Calculated properties

tetragonal Ba2Y2Ge2O [I4/mmm]
functional: HISS
calculated band gap: 0.00 eV

Ti5Sn, film, in (100) orientation,, t ≈ 8 Å, outermost Ti atoms replaced with Hf
functional: HISS
calculated band gap: 0.00 eV

hexagonal SrHg3 [P63/mmc]
functional: PBEsol
calculated band gap: 0.00 eV

tetragonal Sr2LiAgTe2F2 [P-4m2]
functional: HSE06
calculated band gap: 2.80 eV